At the HSE06 level, La2Al2Pb3Ge [No. 156] (+0.8% uniaxial strain along [11-20]) shows a theoretical energy band gap of 0.00 eV. At the r2SCANh level, ordered GeSe0.5Te0.5 [No. 8] shows a theoretical energy band gap of 1.07 eV. According to r²SCAN, NaK3ZrSe2S2 [No. 35] has an optical transition energy (median) of 6.044 eV. At the HSE06+D3 level, C14H14N4O6 [No. 2] (+1.2% uniaxial strain along [010]) shows a theoretical energy band gap of 3.55 eV.